Within r2SCAN+rVV10, Be₂PH (Pmc2₁) is found to have a ρ of 1.87 g cm⁻³, an energy relative to competing phases of 19 meV atom⁻¹ and an E_coh of 3.64 eV per atom.
LiZnTiWO₆ (R3) was studied in r2SCAN+rVV10, where its ρ equals 6.40 g cm⁻³, its energy relative to competing phases equals 86 meV atom⁻¹ and its E_coh equals 5.83 eV per atom.
Si₃As₄O₁₂ (C2) was studied in DFT (r2SCAN), where its ρ equals 3.36 g cm⁻³, its energy relative to competing phases equals 36 meV atom⁻¹ and its E_coh equals 5.17 eV per atom.
Within rev-vdW-DF2, Li₃ScMo₂Rh₆ (Immm) is found to have a ρ of 8.72 g cm⁻³, an energy relative to competing phases of 12 meV atom⁻¹ and a density of states at the Fermi energy of 0.336 per eV per atom.
NaInO₂ (sodium indate) (R3̄m) was studied in DFT (r2SCAN), where its ρ equals 5.70 g cm⁻³, its energy relative to competing phases equals -171 meV atom⁻¹ and its E_coh equals 4.17 eV per atom.
Within r2SCAN+rVV10, BaAc₃Co₃NiC₈ (P4₁) is found to have a ρ of 8.15 g cm⁻³, an energy relative to competing phases of 45 meV atom⁻¹ and an E_coh of 6.12 eV per atom.
Within r2SCAN+rVV10, Cs₂GeICl₃ (Pnma) is found to have a ρ of 3.65 g cm⁻³, an energy relative to competing phases of 15 meV atom⁻¹ and an E_coh of 3.22 eV per atom.
Within DFT (r2SCAN), RbBa₃Ca₁₂Nb₁₆O₄₈ (Fm3̄) is found to have a ρ of 5.31 g cm⁻³, an energy relative to competing phases of 55 meV atom⁻¹, an E_coh of 6.43 eV per atom and a density of states at the Fermi energy of 0.29 per eV per atom.
Within DFT (r2SCAN), Ti4Nb3Ni (P4/mmm) is found to have a ρ of 6.71 g cm⁻³, an energy relative to competing phases of 74 meV atom⁻¹ and a density of states at the Fermi energy of 1.24 per eV per atom.
Within DFT (r2SCAN), Nb₂Ge (Cmce) is found to have a ρ of 8.30 g cm⁻³, an energy relative to competing phases of 81 meV atom⁻¹, an E_coh of 6.01 eV per atom and a density of states at the Fermi energy of 0.49 per eV per atom.
Within DFT (r2SCAN), mattagamite (cobalt ditelluride) is found to have a ρ of 7.77 g cm⁻³, an energy relative to competing phases of -34 meV atom⁻¹, an E_coh of 3.26 eV per atom and a density of states at the Fermi energy of 0.25 per eV per atom. Experiment gives it a density of 8 g/cm³ (marcasite, from X-ray cell) and a cohesive energy of 3.1 eV per atom (marcasite, atomization enthalpy at 298 K, emf cell).
Within DFT (r2SCAN), LiCuSi (P6₃/mmc) is found to have a ρ of 4.24 g cm⁻³, an energy relative to competing phases of 73 meV atom⁻¹, an E_coh of 3.53 eV per atom and a density of states at the Fermi energy of 0.24 per eV per atom.
Li3Cu2O4 (C2/m) was studied in DFT (r2SCAN), where its ρ equals 4.05 g cm⁻³, its energy relative to competing phases equals 6 meV atom⁻¹ and its E_coh equals 4.08 eV per atom.
FeZr₂(PO₄)₃ (R3̄c) was studied in r2SCAN+U, where its ρ equals 3.51 g cm⁻³ and its energy relative to competing phases equals 78 meV atom⁻¹.
BeAl₂SiO₆ (P4₂/nmc) was studied in DFT (r2SCAN), where its ρ equals 3.66 g cm⁻³, its energy relative to competing phases equals 21 meV atom⁻¹ and its E_coh equals 6.42 eV per atom.
Within DFT (r2SCAN), ScAl₃O₆ (Cm) is found to have a ρ of 3.59 g cm⁻³, an energy relative to competing phases of 60 meV atom⁻¹ and an E_coh of 6.57 eV per atom.
Within r2SCAN+rVV10, NaSi₂N₃ (Cmc2₁) is found to have a ρ of 3.20 g cm⁻³, an energy relative to competing phases of -137 meV atom⁻¹ and an E_coh of 5.47 eV per atom.
Ni3Si (Pm-3m) was studied in DFT (r2SCAN), where its ρ equals 8.15 g cm⁻³, its energy relative to competing phases equals -19 meV atom⁻¹, its E_coh equals 5.09 eV per atom and its density of states at the Fermi energy equals 0.51 per eV per atom. Experiment gives Ni3Si (Pm-3m) a density of 7.905 g/cm³ (Cu3Au type).
Within DFT (r2SCAN), KAuGe (P2₁3) is found to have a ρ of 6.26 g cm⁻³, an energy relative to competing phases of 46 meV atom⁻¹, an E_coh of 3.01 eV per atom and a density of states at the Fermi energy of 0.193 per eV per atom.
LiCaPdSb (F4̄3m) was studied in r2SCAN+rVV10, where its ρ equals 6.01 g cm⁻³, its E_coh equals 3.61 eV per atom and its density of states at the Fermi energy equals 0.007 per eV per atom.
ordered K₂.₅Na₀.₅Ni₂O₄ (Amm2) was studied in r2SCAN+U, where its ρ equals 3.41 g cm⁻³.
ordered Zr₀.₇₅Ti₀.₂₅N (C2/m) was studied in DFT (r2SCAN), where its ρ equals 6.83 g cm⁻³, its energy relative to competing phases equals 52 meV atom⁻¹, its E_coh equals 7.01 eV per atom and its density of states at the Fermi energy equals 0.37 per eV per atom.
HgCl₂ (mercuric chloride) (P4₂/mnm) was studied in DFT (r2SCAN), where its ρ equals 5.21 g cm⁻³, its energy relative to competing phases equals 8 meV atom⁻¹ and its E_coh equals 1.81 eV per atom. When HgCl2 (Pnma) is measured, the density is 5.53 g/cm³ (X-ray) and the cohesive energy is 1.84 eV per atom (heats of formation).
Within DFT (r2SCAN), Li₂CdAl (F4̄3m) is found to have a ρ of 3.76 g cm⁻³, an energy relative to competing phases of 9 meV atom⁻¹, an E_coh of 2.19 eV per atom and a density of states at the Fermi energy of 0.24 per eV per atom.
Within DFT (r2SCAN), Ba₄SrGe₂N₆ (Cc) is found to have a ρ of 5.63 g cm⁻³, an energy relative to competing phases of -7 meV atom⁻¹ and an E_coh of 4.32 eV per atom.
Within DFT (r2SCAN), LiTi₃S₄ (P3̄m1) is found to have a ρ of 3.74 g cm⁻³, an energy relative to competing phases of 40 meV atom⁻¹, an E_coh of 5.02 eV per atom and a density of states at the Fermi energy of 0.56 per eV per atom.
Within r2SCAN+rVV10, CsRb₂Ag₂GaS₄ (P2₁/c) is found to have a ρ of 3.89 g cm⁻³, an energy relative to competing phases of 30 meV atom⁻¹ and an E_coh of 3.38 eV per atom.
AgCu₄Ta₃O₁₂ (P1̄) was studied in r2SCAN+U, where its ρ equals 8.40 g cm⁻³ and its energy relative to competing phases equals 51 meV atom⁻¹.
Within r2SCAN+rVV10, RbPrZnS₃ (Pnma) is found to have a ρ of 4.40 g cm⁻³ and an energy relative to competing phases of 20 meV atom⁻¹.
MgBe3GeN4 (P3m1) was studied in DFT (r2SCAN), where its ρ equals 3.94 g cm⁻³, its energy relative to competing phases equals 125 meV atom⁻¹ and its E_coh equals 4.90 eV per atom.
beta-bismuth monoiodide was studied in r2SCAN+rVV10, where its ρ equals 6.95 g cm⁻³, its energy relative to competing phases equals 13 meV atom⁻¹ and its E_coh equals 2.33 eV per atom.
V₄BP₃ (P6₃/mmc) was studied in DFT (r2SCAN), where its ρ equals 5.17 g cm⁻³, its E_coh equals 5.20 eV per atom and its density of states at the Fermi energy equals 0.534 per eV per atom.